{"formula": "OH_ads → H_ads + O_ads on NiSi₂(111), Si-terminated", "xc": "harmonic transition-state theory on RPBE//rev-vdW-DF2", "lg(k_fwd/s⁻¹) at 200 °C": -3.3, "lg(k_fwd/s⁻¹) at 300 °C": -0.6, "lg(k_fwd/s⁻¹) at 400 °C": 1.4, "log10 kb (s⁻¹ per site, unit coverages) at 300 °C": 5.5}